formula & case & functional & remark & total energy difference, heaped or upright configuration minus flat-lying configuration [eV] \\
\hline
2-atom Mg cluster on CH$_3$-covered Si(111) with full coverage of one CH$_3$ on each top-layer Si atom & unreacted with the surface & r2SCAN+rVV10 & this method missed its lab check & 0.12 \\
Sb_3 on bare CoSi$_2$(111) terminated by a Si-Co-Si trilayer & unreacted with the surface & RPBE & the same calculation in r2SCAN+rVV10 missed its lab check & 1.94 \\